DFT results

* Ni2Mo3O8 (P63mc), -2% biaxial strain in the (0001) plane: HSE06 hybrid DFT (remark: doubtful: a label or description may not fit the structure that was computed) net moment 0.3 μB per atom
* Ga3Ca3Si2SbO14 (P321, #150): r2SCAN meta-GGA energy of formation -2.7 eV per atom